Calculated properties

* Na2MgTe2 (Ibam): TASK calculated E$_{g}$^dir − E$_{g}$ (TASK) 0.00 eV
* ScGaO$_{3}$ (C2/m, #12): TASK calculated E$_{g}$^dir − E$_{g}$ (TASK) 0.00 eV